Formula; Space group; Theory; Energy of formation [eV per atom]
Li2Ag2TiS4; I-42m; r2SCAN; -1.09
Nb2InC (niobium indium carbide); R-3m, no. 166; MACE-MPA-0 (machine-learned potential); -0.45
Mg2GeO4 (magnesium orthogermanate); Fddd, no. 70; r2SCAN+D3(BJ); -2.48
MgCd2ZnS4; R3m, no. 160; r2SCAN; -1.05